Calculated properties

Calculations on SrPtIn4 (Cmcm) with r2SCAN meta-GGA yield an elastic stiffness C44 of 27.2 GPa, an elastic stiffness C55 of 45.9 GPa and an elastic stiffness C66 of 28.1 GPa. Calculations on Te3 Tl2 (C2/c) with r2SCAN+rVV10 yield an elastic stiffness C46 of 2.3 GPa. Calculations on As2 Ba1 Ca2 O8 (R-3) with r2SCAN meta-GGA yield an elastic stiffness C11 of 139 GPa, an elastic stiffness C12 of 71.1 GPa, an elastic stiffness C13 of 57.5 GPa, an elastic stiffness C33 of 143 GPa, an elastic stiffness C44 of 50.2 GPa and an elastic stiffness C14 of -19.4 GPa. Calculations on Co5 Mn24 (P1) with r2SCAN meta-GGA yield an elastic stiffness C11 of 140 GPa, an elastic stiffness C12 of 47.7 GPa, an elastic stiffness C13 of 55.2 GPa, an elastic stiffness C22 of 157 GPa, an elastic stiffness C23 of 43.2 GPa and an elastic stiffness C33 of 162 GPa. Calculations on La3 P2 Se1 (Immm) with r2SCAN+rVV10 yield an elastic stiffness C11 of 137 GPa, an elastic stiffness C12 of 25.3 GPa, an elastic stiffness C13 of 73.0 GPa, an elastic stiffness C22 of 185 GPa, an elastic stiffness C23 of 25.2 GPa and an elastic stiffness C33 of 136 GPa. With r2SCAN meta-GGA, we obtain for Rh1 S4 Ti2 (C2/m) an elastic stiffness C44 of 69.3 GPa, an elastic stiffness C55 of 70.2 GPa, an elastic stiffness C66 of 50.9 GPa, an elastic stiffness C15 of -1.3 GPa, an elastic stiffness C25 of 11.2 GPa and an elastic stiffness C35 of 18.4 GPa. With r2SCAN meta-GGA, we obtain for β-KSiH₃ an elastic stiffness C11 of 27.7 GPa, an elastic stiffness C12 of 9.3 GPa, an elastic stiffness C13 of 6.1 GPa, an elastic stiffness C22 of 21.7 GPa, an elastic stiffness C23 of 6.5 GPa and an elastic stiffness C33 of 29.0 GPa. Calculations on Pd1 Sr2 Zn1 (R3m) with r2SCAN+rVV10 yield an elastic stiffness C11 of 57.8 GPa, an elastic stiffness C12 of 30.7 GPa, an elastic stiffness C13 of 12.9 GPa, an elastic stiffness C33 of 32.3 GPa, an elastic stiffness C44 of 6.8 GPa and an elastic stiffness C14 of 2.4 GPa. With r2SCAN+rVV10, we obtain for Cu1 In1 Sr1 Te3 (P2₁/m) an elastic stiffness C11 of 49.9 GPa, an elastic stiffness C12 of 26.5 GPa, an elastic stiffness C13 of 31.2 GPa, an elastic stiffness C22 of 78.3 GPa, an elastic stiffness C23 of 24.8 GPa and an elastic stiffness C33 of 73.0 GPa. With r2SCAN+rVV10, we obtain for BaCu2SnSe4 (Ama2) an elastic stiffness C11 of 85.5 GPa, an elastic stiffness C12 of 28.2 GPa, an elastic stiffness C13 of 35.5 GPa, an elastic stiffness C22 of 62.9 GPa, an elastic stiffness C23 of 20.7 GPa and an elastic stiffness C33 of 86.3 GPa. Calculations on BaSr5Te6 (C2/m) with r2SCAN+rVV10 yield an elastic stiffness C44 of 30.5 GPa, an elastic stiffness C55 of 30.6 GPa, an elastic stiffness C66 of 22.8 GPa, an elastic stiffness C15 of -10.9 GPa, an elastic stiffness C25 of 10.8 GPa and an elastic stiffness C35 of 0.0 GPa. Calculations on Al2 As4 Ba3 (C2/c) with r2SCAN+rVV10 yield an elastic stiffness C44 of 19.5 GPa, an elastic stiffness C55 of 15.9 GPa, an elastic stiffness C66 of 26.6 GPa, an elastic stiffness C15 of -12.3 GPa, an elastic stiffness C25 of -2.3 GPa and an elastic stiffness C35 of 11.9 GPa. Calculations on S4 Ta3 (C2/m) with r2SCAN meta-GGA yield an elastic stiffness C46 of 23.2 GPa. Calculations on Ge1 Ir1 Tb1 (Pnma) with r2SCAN meta-GGA yield an elastic stiffness C44 of 91.1 GPa, an elastic stiffness C55 of 69.2 GPa and an elastic stiffness C66 of 72.7 GPa. With r2SCAN meta-GGA, we obtain for Be1 Li2 O4 Si1 (Pc) an elastic stiffness C44 of 94.7 GPa, an elastic stiffness C55 of 90.6 GPa, an elastic stiffness C66 of 63.7 GPa, an elastic stiffness C15 of -0.9 GPa, an elastic stiffness C25 of -0.7 GPa and an elastic stiffness C35 of 1.2 GPa. With r2SCAN meta-GGA, we obtain for Mg6AuGa (I4/mmm) an elastic stiffness C11 of 88.0 GPa, an elastic stiffness C12 of 25.1 GPa, an elastic stiffness C13 of 46.7 GPa, an elastic stiffness C33 of 50.8 GPa, an elastic stiffness C44 of 43.6 GPa and an elastic stiffness C66 of 4.3 GPa. With r2SCAN meta-GGA, we obtain for RhPdZn4 (C2/m) an elastic stiffness C11 of 210 GPa, an elastic stiffness C12 of 145 GPa, an elastic stiffness C13 of 102 GPa, an elastic stiffness C22 of 166 GPa, an elastic stiffness C23 of 123 GPa and an elastic stiffness C33 of 210 GPa. With r2SCAN+rVV10, we obtain for Ag1 In1 Mg2 Te4 (I-42m) an elastic stiffness C11 of 51.8 GPa, an elastic stiffness C12 of 36.3 GPa, an elastic stiffness C13 of 35.7 GPa, an elastic stiffness C33 of 50.0 GPa, an elastic stiffness C44 of 18.3 GPa and an elastic stiffness C66 of 18.9 GPa. With r2SCAN+rVV10, we obtain for Al1 Bi1 In2 Se6 (C2/c) an elastic stiffness C46 of 3.1 GPa. With r2SCAN meta-GGA, we obtain for Ba4 Li1 N7 W2 (P2/c) an elastic stiffness C46 of 1.5 GPa. Calculations on Al1 Au8 Cu2 (C2/m) with r2SCAN meta-GGA yield an elastic stiffness C11 of 181 GPa, an elastic stiffness C12 of 135 GPa, an elastic stiffness C13 of 121 GPa, an elastic stiffness C22 of 182 GPa, an elastic stiffness C23 of 134 GPa and an elastic stiffness C33 of 207 GPa. Calculations on Ca1 Ni1 Sn2 (Cmcm) with r2SCAN meta-GGA yield an elastic stiffness C44 of 22.6 GPa, an elastic stiffness C55 of 58.7 GPa and an elastic stiffness C66 of 31.0 GPa. With r2SCAN+rVV10, we obtain for C₁₁H₉F₂NO₃ (P2₁) an elastic stiffness C46 of -2.6 GPa. Calculations on As2 Mn1 O6 (P-31m) with r2SCAN+U yield an elastic stiffness C11 of 365 GPa, an elastic stiffness C12 of 151 GPa, an elastic stiffness C13 of 70.0 GPa, an elastic stiffness C33 of 183 GPa, an elastic stiffness C44 of 49.1 GPa and an elastic stiffness C15 of 6.6 GPa. Calculations on Ga2 O7 Si1 Sr2 (P2₁) with r2SCAN meta-GGA yield an elastic stiffness C44 of 61.2 GPa, an elastic stiffness C55 of 40.5 GPa, an elastic stiffness C66 of 39.4 GPa, an elastic stiffness C15 of -0.1 GPa, an elastic stiffness C25 of 3.1 GPa and an elastic stiffness C35 of -2.6 GPa. Calculations on C₁₃H₁₅N₃O₂S (P-1) with r2SCAN+rVV10 yield an elastic stiffness C11 of 31.0 GPa, an elastic stiffness C12 of 11.1 GPa, an elastic stiffness C13 of 8.0 GPa, an elastic stiffness C22 of 22.0 GPa, an elastic stiffness C23 of 12.9 GPa and an elastic stiffness C33 of 21.8 GPa. With r2SCAN meta-GGA, we obtain for CuAuSb2 (Amm2) an elastic stiffness C44 of 15.8 GPa, an elastic stiffness C55 of 33.5 GPa and an elastic stiffness C66 of 21.3 GPa. Calculations on Ge1 Ni1 (C2/m) with r2SCAN meta-GGA yield an elastic stiffness C46 of -11.3 GPa. With r2SCAN meta-GGA, we obtain for Ca1 O6 Si1 Te1 (P312) an elastic stiffness C11 of 322 GPa, an elastic stiffness C12 of 127 GPa, an elastic stiffness C13 of 58.8 GPa, an elastic stiffness C33 of 148 GPa, an elastic stiffness C44 of 52.7 GPa and an elastic stiffness C15 of -19.2 GPa. Calculations on Ag1 La2 Ru1 Zn1 (P2₁/m) with r2SCAN meta-GGA yield an elastic stiffness C11 of 53.3 GPa, an elastic stiffness C12 of 49.8 GPa, an elastic stiffness C13 of 47.7 GPa, an elastic stiffness C22 of 82.7 GPa, an elastic stiffness C23 of 40.2 GPa and an elastic stiffness C33 of 65.4 GPa. With r2SCAN meta-GGA, we obtain for Sc1 Zr2 (P6/mmm) an elastic stiffness C11 of 165 GPa, an elastic stiffness C12 of 52.4 GPa, an elastic stiffness C13 of 36.2 GPa, an elastic stiffness C33 of 176 GPa and an elastic stiffness C44 of 45.0 GPa. With r2SCAN meta-GGA, we obtain for Ag4Zn7Ga (P-3m1) an elastic stiffness C11 of 117 GPa, an elastic stiffness C12 of 95.1 GPa, an elastic stiffness C13 of 65.7 GPa, an elastic stiffness C33 of 168 GPa, an elastic stiffness C44 of 22.1 GPa and an elastic stiffness C14 of -9.5 GPa.